We ran Vashishta (force field) on zinc-blende indium phosphide (+2% (001) biaxial strain) and found that its energy relative to the unstrained cell is 5.757 meV/atom and its mean in-plane stress, positive in tension is 1.790 GPa.